Simulation summary

Sn3Ge3Se4Te2 (Cm) by MS2 (remark: doubtful: it includes the strain energy of another functional's geometry) => energy of formation -0.23 eV per atom
SrNiCuSi (R3m), (11-20) surface, 8.1 Å film by PBEsol => calculated band gap 0.00 eV
Li2PbO3(010) (C2/c), 9.3-Å-thick slab by HSE06 => ionization potential 6.47 eV
Tl2CdGeSe4(001) (I-42m), 6.7-Å-thick slab by r2SCAN => electron affinity 5.34 eV